Calculated properties

When SrAsH (P21/m, no. 11) is calculated with SevenNet-0+D3(BJ) (machine-learned potential) (remark: doubtful: it relaxed to a cell whose proportions differ from the given one's by over 8%), the volume is 22.0 Å³/atom.

When TiSnTe4 (P3m1, no. 156) ((0001) in-plane biaxial strain of -0.75%) is calculated with rVV10, the volume is 31.0 Å³/atom.

We ran HISS on Sc2Au2CuAg (I4/mmm, no. 139) and found that its volume is 17.7 Å³/atom.

When ordered Rb0.5Cs0.25K0.25AgS (C2/m, no. 12) ((100) in-plane biaxial strain of -1%) is calculated with r2SCAN, the volume is 27.0 Å³/atom.

When YClIBr (C2, no. 5) is calculated with PET-OMat-S+D3(BJ) (machine-learned potential), the volume is 36.6 Å³/atom.

When Mo2RuIr5Al4 (I4/mmm, no. 139) ([100] axis strained uniaxially by -1.6%) is calculated with PET-MAD-S 1.6 (machine-learned potential), the volume is 13.8 Å³/atom.

We ran PET-MAD-S 1.6+D3(BJ) (machine-learned potential) on Ra3Sr3S5O (Cm, no. 8) and found that its volume is 29.3 Å³/atom.

When LiMgHgAs (F-43m) is calculated with r2SCAN, the volume is 19.1 Å³/atom.

We ran r2SCAN on VMnGa (I4mm, no. 107) ([001] axis strained uniaxially by -1.5%) and found that its volume is 12.4 Å³/atom.

We ran MS1 on K2HgSiS4 (I-42m, no. 121) and found that its volume is 28.7 Å³/atom.

We ran PET-OMAD-S (machine-learned potential) on La2CuAuZn4Ge2 (Amm2, no. 38) and found that its volume is 18.8 Å³/atom.

We ran HSE06 on Zr3P4 (I-43d, no. 220) and found that its volume is 17.3 Å³/atom.

When ordered AuBr1.5Cl0.5 (Pm, no. 6) is calculated with r2SCAN+D3(BJ), the volume is 28.0 Å³/atom.

When NiPtCu8 (P4/m, no. 83) is calculated with PET-MAD-S 1.6 (machine-learned potential), the volume is 11.8 Å³/atom.

When ordered Zr0.5Ti0.5Te2 (C2/m, no. 12) (P = 3 GPa) is calculated with HSE06+D3(BJ), the volume is 24.6 Å³/atom.

When Al2Se5 (I4/m) is calculated with r2SCAN, the volume is 25.2 Å³/atom.